First-principles data

The ligand transfer F* + CCl4 → Cl* + CFCl3, which hands Cl to the added Al atom (originally bonded to 5 F) on α-AlF3(01-12) with one extra AlF3 formula unit (surface area of 1.92 nm² per cell) was studied in r2SCAN+rVV10, where its length of the newly formed Cl-Al bond in the product equals 2.06 Å.